Calculated properties

1. AgMg2GaS4 [I-42m]: r2SCAN largest shear thickness coupling k2 3.5 %, largest clamped film e31f 0.27 C/m², largest harvesting figure 1.1 GPa
2. Ag3TaS4 [P-43m]: r²SCAN+rVV10 and r²SCAN largest shear thickness coupling k2 0.3 %, largest clamped film e31f 0.05 C/m², largest harvesting figure 0.05 GPa
3. SrCuPS4 [I-4, No. 82]: r²SCAN+rVV10 and r²SCAN largest shear thickness coupling k2 16.6 %, largest clamped film e31f 0.88 C/m², largest harvesting figure 8.8 GPa